Computed values

## NiScAlS4 (space group Pnma, no. 62)
r2SCAN+rVV10 results
largest atomic moment: 1.43 μB
magnetisation: 0.00 T
lead of parallel spins over the best other order: -60 meV per magnetic atom

## TeS (space group P3121, no. 152), (10-11)-oriented surface
r2SCAN+D4 results
surface energy: 0.19 J/m2